With HSE06, we obtain for AlPO4 in Cmmm (remark: doubtful: it includes the strain energy of another functional's geometry) a formation energy of -2.49 eV per atom. As measured, AlPO4 (phase not stated) has a formation enthalpy of -1733.8 kJ/mol (single crystal, 298 K).
Calculations on Sr2Se3 in I41md, #109 (in the unit cell of Ba2Se3) with PBEsol yield a calculated band gap of 0.46 eV.
With r²SCAN, we obtain for Li2Ga2S3Se in C2 a static εr of 7.5.
Calculations on ordered RuGa0.5Al0.5 in Fm-3m, #225 with PET-OMAD-S (machine-learned potential) yield a volume of 13.2 Å³/atom.
With PBEsol, we obtain for A-type lanthanum oxide a lowest zone-center optical phonon frequency (negative if imaginary) of 103.6 cm^-1, an average ε∞ of 4.887, a n_avg (long-wavelength limit, mean over directions) of 2.211 and a refractive index difference ne − no of -0.016. As measured, it has an electronic permittivity of 4 (from refractive index squared) and a refractive index of 2.
Calculations on ordered InAl0.5Ga0.5S3 in P1, #1 (in the unit cell of In2AlGaSe6) with HSE06 yield a calculated band gap of 2.72 eV.
With r2SCAN+D3(BJ), we obtain for BiKRbCs in F-43m, #216 (in the unit cell of CsRbKSb) a calculated lowest direct band-gap energy E_dir of 1.296 eV.
Calculations on In3N2As in I-4m2, #119 with HSE06 yield a calculated band gap of 0.00 eV.